Computed values

pinchite (Hg5O4Cl2), (130) face, outermost layer Cl (out of Hg2Cl), subsurface Cl, HgO2, 2 O, Hg, 2 Hg (out of Hg2Cl) and 2 Hg; r²SCAN; outer atoms move out from slab middle (Cl) 0.15 Å
La4C2Br5 (001) surface in Immm, outermost layer LaBr2, subsurface C; r2SCAN+rVV10; outer atoms move out from slab middle (La) -0.10 Å; outer atoms move out from slab middle (Br) 0.11 Å